Computed values

compound  space group  theory  remark  result
monoclinic Ru₂O₅  #15  DFT-r2SCAN  -  maximum local magnetic moment 0.96 Bohr magnetons; saturation magnetization 0.00 T; spin polarization ratio at the Fermi energy (absolute value) 0.0 %; magnetic energy difference ΔE = E_other − E_FM (lowest-energy other order) -105 meV per magnetic atom
rhombohedral Cu₂AlCrO₄  #166  r2SCAN+U  -  maximum local magnetic moment 2.40 Bohr magnetons; saturation magnetization 0.00 T; magnetic energy difference ΔE = E_other − E_FM (lowest-energy other order) -32 meV per magnetic atom
trigonal Fe₃Ir₄Be  #164  DFT-r2SCAN  the magnetic order is undecided  maximum local magnetic moment 3.34 Bohr magnetons; saturation magnetization 0.00 T; spin polarization ratio at the Fermi energy (absolute value) 0.0 %; magnetic energy difference ΔE = E_other − E_FM (lowest-energy other order) -125 meV per magnetic atom
tetragonal BaCoN  #131  DFT-r2SCAN  -  maximum local magnetic moment 1.47 Bohr magnetons; saturation magnetization 0.00 T; spin polarization ratio at the Fermi energy (absolute value) 0.0 %; magnetic energy difference ΔE = E_other − E_FM (lowest-energy other order) -329.4 meV per magnetic atom